Calculations on cubic NaCl(110) covered by orthorhombic perovskite YScO3(100) with r2SCAN+rVV10 with HSE06 band edges yield a valence band offset (YScO3 relative to NaCl) of 1.44 eV and a conduction band offset (YScO3 relative to NaCl) of 1.06 eV. With r2SCAN+rVV10 with HSE06 band edges, we obtain for cubic Li2Se(110) covered by zircon-type HfSiO4(100) a valence band offset (HfSiO4 relative to Li2Se) of -2.99 eV and a conduction band offset (HfSiO4 relative to Li2Se) of 0.619 eV. Calculations on Fd-3m ZnRh2O4(110) on F-43m BeSe(110) with r2SCAN+rVV10 with HSE06 band edges yield a valence band offset (ZnRh2O4 relative to BeSe) of -0.611 eV and a conduction band offset (ZnRh2O4 relative to BeSe) of -1.01 eV. With r2SCAN+rVV10 with HSE06 band edges, we obtain for cubic GaSb(110) covered by orthorhombic CaTiO3(100) a valence band offset (CaTiO3 relative to GaSb) of -3.88 eV and a conduction band offset (CaTiO3 relative to GaSb) of -0.565 eV. Calculations on cubic SrF2(110) covered by orthorhombic PdSe2(001) with r2SCAN+rVV10 with HSE06 band edges yield a valence band offset (PdSe2 relative to SrF2) of 3.95 eV. Calculations on R3c BiFeO3(11-20) on F-43m AlAs(110) with r2SCAN+rVV10 with HSE06 band edges yield a valence band offset (BiFeO3 relative to AlAs) of -1.67 eV and a conduction band offset (BiFeO3 relative to AlAs) of -0.270 eV. Calculations on P-3m1 TiS2(0001) on Cmcm DyCl3(021) with r2SCAN+rVV10 with HSE06 band edges (remark: 4f levels left out) yield a valence band offset (TiS2 relative to DyCl3) of 2.50 eV and a conduction band offset (TiS2 relative to DyCl3) of -1.67 eV. With r2SCAN+rVV10 with HSE06 band edges, we obtain for Fm-3m AgCl(100) on Fd-3m Si(110), fit 4 a valence band offset (AgCl relative to Si) of -1.19 eV and a conduction band offset (AgCl relative to Si) of 0.0515 eV. Calculations on tetragonal CuAlS2(101) covered by cubic ScN(100) with r2SCAN+rVV10 with HSE06 band edges yield a valence band offset (ScN relative to CuAlS2) of 0.848 eV and a conduction band offset (ScN relative to CuAlS2) of -1.36 eV. With r2SCAN+rVV10 with HSE06 band edges, we obtain for Fm-3m LiBr(100) on R-3m KPrTe2(0001), fit 2 (remark: 4f levels left out) a valence band offset (LiBr relative to KPrTe2) of -4.38 eV and a conduction band offset (LiBr relative to KPrTe2) of 0.152 eV. With r2SCAN+rVV10 with HSE06 band edges, we obtain for rhombohedral Al2O3(01-12) covered by orthorhombic YFeO3(110) a valence band offset (YFeO3 relative to Al2O3) of 0.586 eV and a conduction band offset (YFeO3 relative to Al2O3) of -3.98 eV. Calculations on cubic Ge(110) covered by orthorhombic ScAlN2(010) [wurtzite (10-10)], fit 2 with r2SCAN+rVV10 with HSE06 band edges yield a valence band offset (ScAlN2 relative to Ge) of -1.91 eV and a conduction band offset (ScAlN2 relative to Ge) of 1.63 eV.